First-principles data

We ran r2SCAN on wurtzite-type ZnO containing Hf at 4.17% of cation sites and charge-balancing cation vacancies at 4.17% of cation sites (stress-free, one quasi-random Zn44Hf2O48 cell, uniform polarization reversal through the layered hexagonal structure) (remark: not checked against measurements) and found that its switching barrier is 80.5 meV per formula unit, its energy of the reversed state relative to the start, with the dopants left in place is 13.7 meV per formula unit and its spontaneous polarization (half the charge switched along c) is 76.6 μC/cm².
We ran LDA on polar orthorhombic ZrO2 (space group Pca2_1) with 6.25% of the cations replaced by Y and 6.25% by Nb ((001) film at +2% biaxial strain, one quasi-random Zr28Y2Nb2O64 cell, uniform polarization reversal through the tetragonal structure) (remark: not checked against measurements; the tetragonal structure is no minimum here, so the path may pass by others) and found that its switching barrier is 25.3 meV per formula unit, its energy of the reversed state relative to the start, with the dopants left in place is -3.0 meV per formula unit and its spontaneous polarization (half the charge switched along c) is 49.5 μC/cm².
We ran r2SCAN on polar orthorhombic Hf0.25Zr0.75O2 with Ge substituting for 3.12% of the cations (stress-free, one quasi-random Zr24Hf7GeO64 cell, uniform polarization reversal through the tetragonal structure) (remark: not checked against measurements) and found that its switching barrier is 27.6 meV per formula unit, its energy of the reversed state relative to the start, with the dopants left in place is 0.1 meV per formula unit and its spontaneous polarization (half the charge switched along c) is 46.9 μC/cm².
When wurtzite BeO with Zn on 41.7% of the cation sites (stress-free, one quasi-random Be28Zn20O48 cell, lowest unconstrained path found for polarization reversal in 48 formula units) is calculated with r2SCAN+rVV10 (remark: not checked against measurements), the switching barrier is 51.6 meV per formula unit.